Computed values

When adsorbed atomic O on the (110) surface of NiAl (Pm-3m) (unreconstructed, with the step along [1-11], on the vicinal (5 4 -1) surface with terraces 10.5 Å wide, one O per 9.9 Å of step, with O at the step, bonded to 1 Al of the terrace, 1 Ni of the step's edge and 1 Ni of the terrace) is calculated with PBEsol, the vertical position with respect to the bulk-terminated step edge (positive upward) is 1.09 angstrom, the in-plane offset Δx from the unrelaxed step edge in the step-down direction is -1.65 angstrom and the closest O-Al contact is 1.76 angstrom.
When Nb-doped MgZnO2 (Pmc2₁) with 3.12% of the Zn sites replaced by Nb (6.6×10²⁰ cm⁻³) (chemically ordered alloy, periodic neutral impurities, r2SCAN lattice of the undoped host, spin-orbit coupling neglected) is calculated with r²SCAN (remark: not checked against measurements), the niobium character of the conduction band edge is 1.0 % and the energy of the minority-spin conduction band edge relative to the majority-spin edge is 0.024 eV.
We ran HSE06-D3(BJ)//r²SCAN+rVV10 with a ωB97M-V cluster correction on the etch step (*Ge)2(*GeH)Ge• + COF2(g) → (*Ge)2(*GeH)GeF + COF(g) (the dangling bond taking F from COF2) on germanium (100) surface in the 2×1 reconstruction with one hydrogen atom at each end of every dimer (1.28 nm² surface cell) (remark: r2SCAN+rVV10 missed its lab check on barriers; semilocal DFT tends to lower or remove radicals' barriers) and found that its activation energy from the adsorbed state is 1.65 eV, its transition-state energy relative to the separated reactants is 1.43 eV, its reverse activation energy relative to the adsorbed products is 1.20 eV and its ΔE_overall (maximum of later-state minus earlier-state energy, incl. desorption) is 1.65 eV.
When Cd diffusion by exchange with a vacancy in zirconium nitride ZrN (#225) (at a N lattice site with a paired N vacancy, rich limits bounded by the pure elements or by spontaneously forming vacancies, no competing compounds included) is calculated with optB86b-vdW on r²SCAN geometries (remark: the same calculation in r2SCAN missed its lab check; diffusion in real samples may be far faster), the Ea for diffusion, equilibrium cv, Zr-rich is 3.29 eV and the Ea for diffusion, equilibrium cv, N-rich is 6.11 eV.
We ran HSE06 on r²SCAN+rVV10 geometries on Ti-doped polar orthorhombic Hf0.5Zr0.5O2 (Pca2₁) with Ti on 12.5% of cation sites (in-plane cell vectors of the polar phase's (111) plane scaled by -2% biaxial strain, own orientation of lowest energy, one special quasi-random Hf14Zr14Ti4O64 cell) (remark: not checked against measurements) and found that its computed energy gap (counting any defect levels) is 4.70 eV.
When FE Hf0.5Zr0.5O2(111) (Pca2_1) between (111)-oriented platinum plates with no voltage across them (6 cation planes thick, ordered alloy, fcc Pt strained to fit the film, abrupt single-domain model, polarization counted from cubic fluorite, with 1/2 O added and 1/2 H added for each outermost cation at its top interface, polarized toward the top interface, at the interface that the polarization points away from) is calculated with r²SCAN+rVV10 (remark: not checked against measurements; an electrode reconstructed), the height of the first electrode layer above the film's outermost cations is 3.04 angstrom, the intralayer buckling of the electrode's 1st layer is 0.15 angstrom, the net Bader charge on the half of the electrode adjacent to the interface is 0.51 e/nm², the ⟨q_Bader⟩ of the film's outermost O atoms is -1.21 e and the maximum O–cation rumpling at the film's termination (positive for O outward) is 1.10 angstrom.
We ran r²SCAN+rVV10 on the tungsten sulfide WS2 (#194) (polytype 2H, tensile axis [2-1-10], other σij = 0) (remark: the structure may change to another form before the highest stress) and found that its length of the most stretched W–S bond at 20% tensile strain is 2.519 angstrom, its length of the most stretched W–S bond at 22.5% tensile strain is 2.534 angstrom and its length of the most stretched W–S bond at 25% tensile strain is 2.546 angstrom.
We ran detailed balance with unit sticking on rev-vdW-DF2 on AlH2(C5H7O2) on the Al-terminated Ni2Al3(10-11) surface (acac: acetylacetonate) (remark: this method missed its lab check on binding energies; a bond is so stretched that an adsorbate may be little more than its pieces) and found that its log10(k_des/s⁻¹) at 200 °C is -11.9, its log10(k_des/s⁻¹) at 300 °C is -6.4 and its log10(k_des/s⁻¹) at 400 °C is -2.5.
When a Sn atom occupying a Ge lattice site in ordered GeSe0.75S0.25 (#2) (chemically ordered alloy, 2i lattice site, coordination shell of 1 S and 2 Se with mean radius 2.53 Å) is calculated with DD-RSH-CAM, the nearest-neighbor Sn-S distance (charge state 0) is 2.64 angstrom and the off-center displacement of Sn (charge state 0) is 0.18 angstrom.
When interstitial As in MgZnSe2 (P-4m2) (an ordered alloy) is calculated with HSE06 (remark: a lower state may be missing; the guest may have taken a host atom's site; this method missed its lab check), the most positive stable charge state is 3 e.
We ran HSE06 on a pair made of a Sc atom occupying a Ga lattice site and the N vacancy in hexagonal GaN (ground-state structure at each charge state q) (remark: not checked against measurements) and found that its relaxation volume in charge state 0 is 2.4 Å³, its slope of the defect formation energy versus biaxial strain in the (001) plane (tensile positive) for charge state 0 is -90 meV/%, its strain sensitivity of the defect formation energy under [100] uniaxial tensile stress, signed minimum over orientations (q = 0) is -60 meV/% and its dE_f/dε for uniaxial stress ∥ [100] (ε > 0 in tension, q = 0, max. over orientations) is -14 meV/%.
When H-doped stepped Mo(321) (one dopant atom on the Mo site 2.3 Å below the surface) (H relaxed to one side of the vacancy, including the energy of vacancy formation) is calculated with rev-vdW-DF2 (remark: metastable, as a structure with a displaced host atom lies over 1 eV lower), the vertical position of H above the clean surface's outermost atoms is -1.56 angstrom, the off-site relaxation distance of hydrogen is 1.12 angstrom, the shortest H–Mo distance is 1.82 angstrom, the q_Bader(H) is -0.30 e and the maximum host-atom displacement Δr_max is 0.11 angstrom.
We ran rev-vdW-DF2 with HSE06 band edges on an interstitial O atom in Bi3SbTe6 (#166) (ordered structure, atoms exchanged with the bulk elements) (remark: a lower state may be missing; not checked against measurements) and found that its formation energy with the Fermi level at midgap is -0.78 eV and its stable charge state q at midgap EF is 0.00 e.
We ran RPBE//rev-vdW-DF2 on the reaction ZrCp2Cl* → ZrCp2* + Cl* on Al-terminated D023-ZrAl3(110) (remark: this method puts whole depositions too far uphill) and found that its reaction energy with each species adsorbed separately is 0.33 eV.
We ran DD-PBE0 on HSE06 geometries on a vacancy of Ga next to interstitial H in zinc-blende GaP (F-43m) (charge -1, spin 1/2, about Cs symmetry, nucleus: Ga with 4 P at 2.35 to 2.38 Å, 2.35 Å from the atom with the most spin, mean of 2 alike) and found that its Voronoi spin population of the atom is 0.012 electrons.
We ran PBE0-D3(BJ) on r²SCAN+rVV10 geometries on the reaction Ta-N + H2 → Ta-H + H-N of one molecule with one Ta-N bond in Ta3N5 (amorphous) (representative scissile bond of 2.18 Å, attacked Ta center 6-fold coordinated by N, departing N 3-fold by Ta, angled 92° and 95° from that bond) (remark: a learned potential made the glass; the attacked bond doesn't fully break) and found that its computed band gap Eg at Γ for the transition structure is 2.98 eV and its computed Γ–Γ gap of the periodic cell in the product configuration is 2.95 eV.